Simulation summary

We ran PET-OMAD-S (machine-learned potential) on orthorhombic PtCuSn2 (Pnnm) (ε_biax = +3% in the (001) plane, all other strains zero) and found that its energy difference ΔE with respect to the unstrained lattice is 24.84 meV atom⁻¹ and its average in-plane normal stress (+ tensile, − compressive) is 6.410 GPa.
When tetragonal sodium lanthanum titanate (I-42m) (-2.25% uniaxial deformation along [001], cell otherwise fixed) is calculated with DFT (PBEsol), the mean NN distance is 2.031 Å, the minimum first-shell coordination distance d_min of Ti is 1.905 Å and the maximum first-shell bond length around titanium is 1.945 Å.
We ran PET-OMAD-S (machine-learned potential) on rhombohedral CaGa2As2 (R-3m) (uniaxial [11-20] strain of +1%) and found that its V/N is 22.7 Å3/atom.
We ran DFT-LDA on Sn2Pt2S7Se (P3m1) and found that its calculated E_g^dir is 1.166 eV.
We ran DFT (PBE) on Fe4P (P-43m) and found that its ρ_calc is 6.123 g/cm3, its mean NN distance is 2.107 Å, its lattice parameter along the a axis is 4.101 Å and its mean distance between the phosphorus site and the 4 closest atoms is 2.107 Å. Experimentally, Fe4P (amorphous) has a density of 7.1 g/cm³.
When GaAl4P4As (R3m) (at 4 GPa) is calculated with r2SCAN meta-GGA, the ε_s is 9.8.
We ran DFT (PBE) on orthorhombic Sr3Mn8B6 (Fmmm) and found that its V/N is 13.2 Å3/atom.
When orthorhombic HfTaO4 (Cmmm) is calculated with MACE-MPA-0 (machine-learned potential), the compression modulus is 223 GPa.
We ran DFT (PBE) on tetragonal CsPbClBr2 (P4/mmm) (uniaxial [100] strain of -3%) and found that its V/N is 40.6 Å3/atom.
We ran PET-OMat-S (machine-learned potential) on rhombohedral Nb2Cu3Ag (R-3m) and found that its Hill-averaged shear modulus G_H is 52.68 GPa, its E_VRH is 141.3 GPa, its elastic stiffness coefficient c11 is 211.5 GPa, its elastic stiffness coefficient c12 is 121.5 GPa, its elastic stiffness coefficient c13 is 111.4 GPa and its elastic stiffness coefficient c33 is 224.8 GPa.
When wurtzite AlN (P63mc) (+3% biaxial strain in the (0001) plane) is calculated with GW (G0W0@LDA), the calculated E_g^dir is 5.224 eV. As measured, unstrained AlN (wurtzite, P63mc) has a band gap of 6.23 eV.
When L12 CuAu3 is calculated with SevenNet-l3i5 (machine-learned potential), the polycrystalline longitudinal sound velocity is 3.198 km/s, the shear sound speed (polycrystalline) is 1.194 km/s and the θ_D from elastic constants is 158.0 K.
We ran DFT (PBEsol) on GaAl6As5Sb2 (R3m) (-0.8% biaxial strain in the (0001) plane) and found that its strain along the (0001) plane normal is 0.429 %.
We ran r2SCAN meta-GGA on cubic Ru2FeBi (Fm-3m) (remark: without LO-TO splitting) and found that its highest Γ-point phonon frequency is 178 cm-1.
When monoclinic Ir4ZnAlB4 (C2/m) is calculated with r2SCAN meta-GGA (remark: doubtful: it includes the strain energy of another functional's geometry), the enthalpy of formation is -0.41 eV/atom.
We ran rev-vdW-DF2 on cubic Mo6GaSb (Pm-3) (remark: doubtful: it includes the strain energy of another functional's geometry) and found that its enthalpy of formation is -0.02 eV/atom.
When SnN (Fm-3m) is calculated with WC, the V/N is 14.1 Å3/atom.
We ran MS2 on a sheet of HfNBr and found that its ionization potential (IP) is 6.36 eV.
We ran PBEsol+D3(BJ) on trigonal In3GaSe2S2 (P3m1) (ε_biax = -3% in the (0001) plane, all other strains zero) and found that its electron band mass is 0.12 m_e.
We ran HSE06@PBE on a 2D form of WPCl (in-plane ε_xx = ε_yy = +2%) and found that its calculated E_g^dir is 1.445 eV.
When trigonal Al4TeSeS2 (P3m1) is calculated with PBE+D3(BJ), the electron band mass is 0.66 m_e.
We ran MACE-MPA-0 (machine-learned potential) on tetragonal NaAg2PS4 (I-42m) (uniaxial [001] strain of -2.4%) and found that its V/N is 22.8 Å3/atom.
When cubic MgIr2O4 (Fd-3m) is calculated with DFT (PBE), the V/N is 12.0 Å3/atom.
We ran SevenNet-0 (machine-learned potential) on tetragonal Pb3SnRu2O9 (P4/mmm) ((110)-plane biaxial strain: +1%) and found that its V/N is 13.4 Å3/atom.